First-principles data

[r2SCAN meta-GGA] CuScSe2 (C2/m): density = 5.26 g/cm³, cohesive energy = 4.50 eV/atom [experimental value: CuScSe2 (trigonal, P-3): density 5.39 g/cm³ (X-ray)]
[r2SCAN meta-GGA] ScTaCN (P4/mmm): density = 9.41 g/cm³, energy above competing phases = 50 meV/atom, cohesive energy = 7.49 eV/atom, states at Fermi level = 0.23 per eV per atom
[r2SCAN+D4] Li2YAg2Te4 (P-3m1): density = 5.83 g/cm³, energy above competing phases = 45 meV/atom, states at Fermi level = 0.40 per eV per atom
[r2SCAN meta-GGA] Rh3AgIn4 (P4/mmm): density = 10.51 g/cm³, energy above competing phases = 67 meV/atom, cohesive energy = 3.95 eV/atom, states at Fermi level = 0.43 per eV per atom
[r2SCAN+rVV10] Ge4S5 (C2/m): density = 4.24 g/cm³, energy above competing phases = 126 meV/atom, cohesive energy = 3.72 eV/atom, states at Fermi level = 0.33 per eV per atom
[r2SCAN meta-GGA] Zr3C2Cl2 (P3m1): density = 5.08 g/cm³, energy above competing phases = 25 meV/atom, cohesive energy = 6.49 eV/atom, states at Fermi level = 0.18 per eV per atom
[r2SCAN+rVV10] Ge2SiTe3 (P3m1): density = 5.83 g/cm³, energy above competing phases = 125 meV/atom, cohesive energy = 3.36 eV/atom
[r2SCAN+U] YCuPt2O6 (Cmmm): density = 8.89 g/cm³, energy above competing phases = 138 meV/atom, states at Fermi level = 0.18 per eV per atom